a single Pt adatom at a triangular-microfacet step edge (B step) on the (111) face of Cu was studied in transition-state theory on r2SCAN+rVV10 (remark: this method missed its lab check on barriers; the adatom is metastable, as it's lower once it enters or rearranges the surface), where its Γ_edge per path for hops along the step foot at 25 °C equals 1000 s⁻¹, its Γ_edge per path for hops along the step foot at 100 °C equals 73000 s⁻¹, its Γ_edge per path for hops along the step foot at 250 °C equals 9.6e+06 s⁻¹ and its Γ_edge per path for hops along the step foot at 400 °C equals 1.4e+08 s⁻¹.
a single Ir adatom at a B step (with a triangular microfacet), with Al in every second site of its edge, of Ir(111) was studied in transition-state theory on RPBE with r2SCAN+rVV10's prefactor (remark: the same calculation in r2SCAN+rVV10 missed its lab check on barriers; the adatom is metastable, as it's lower once it enters or rearranges the surface; the added element's arrangement is assumed), where its Γ_edge per path for hops along the step foot at 25 °C equals 0.089 s⁻¹, its Γ_edge per path for hops along the step foot at 100 °C equals 40 s⁻¹, its Γ_edge per path for hops along the step foot at 250 °C equals 43000 s⁻¹ and its Γ_edge per path for hops along the step foot at 400 °C equals 2.1e+06 s⁻¹.
a single Rh adatom at an A-type step on Rh(111) with 50% Sn in the edge row, at every other site was studied in transition-state theory on PBEsol (remark: the same calculation in r2SCAN+rVV10 missed its lab check on barriers; the added element's arrangement is assumed), where its Γ_edge per path for hops along the step foot at 25 °C equals 5.5 s⁻¹, its Γ_edge per path for hops along the step foot at 100 °C equals 1300 s⁻¹, its Γ_edge per path for hops along the step foot at 250 °C equals 700000 s⁻¹ and its Γ_edge per path for hops along the step foot at 400 °C equals 2.3e+07 s⁻¹.
a single Ru adatom at a B step (with a triangular microfacet) of fcc Co(111) was studied in transition-state theory on RPBE (remark: the same calculation in r2SCAN+rVV10 missed its lab check on barriers), where its Γ_edge per path for hops along the step foot at 25 °C equals 4.5e+07 s⁻¹, its Γ_edge per path for hops along the step foot at 100 °C equals 3.8e+08 s⁻¹, its Γ_edge per path for hops along the step foot at 250 °C equals 4.4e+09 s⁻¹ and its Γ_edge per path for hops along the step foot at 400 °C equals 1.7e+10 s⁻¹.
a single Sb adatom at a close-packed step of Mo(110) was studied in transition-state theory on r2SCAN+rVV10 (remark: this method missed its lab check on barriers; the slab's magnetism may be an artefact), where its Γ_edge per path for hops along the step foot at 25 °C equals 1900 s⁻¹, its Γ_edge per path for hops along the step foot at 100 °C equals 120000 s⁻¹, its Γ_edge per path for hops along the step foot at 250 °C equals 1.4e+07 s⁻¹ and its Γ_edge per path for hops along the step foot at 400 °C equals 1.9e+08 s⁻¹.
Within transition-state theory on PBEsol, a single Ru adatom at a B step (with a triangular microfacet), with Ti in every third site of its edge, of Ru(0001) (remark: the same calculation in r2SCAN+rVV10 missed its lab check on barriers; the adatom is metastable, as it's lower once it enters or rearranges the surface; functionals disagree on its spin; the added element's arrangement is assumed) is found to have a Γ_edge per path for hops along the step foot at 25 °C of 180 s⁻¹, a Γ_edge per path for hops along the step foot at 100 °C of 17000 s⁻¹, a Γ_edge per path for hops along the step foot at 250 °C of 3.3e+06 s⁻¹ and a Γ_edge per path for hops along the step foot at 400 °C of 6e+07 s⁻¹.
one adsorbed Pt atom at an A-type step (square, {100}-like step face) on Pt(111) was studied in transition-state theory on RPBE with PBEsol's prefactor (remark: the same calculation in r2SCAN+rVV10 missed its lab check on barriers), where its Γ_edge per path for hops along the step foot at 25 °C equals 0.18 s⁻¹, its Γ_edge per path for hops along the step foot at 100 °C equals 85 s⁻¹, its Γ_edge per path for hops along the step foot at 250 °C equals 94000 s⁻¹ and its Γ_edge per path for hops along the step foot at 400 °C equals 4.5e+06 s⁻¹.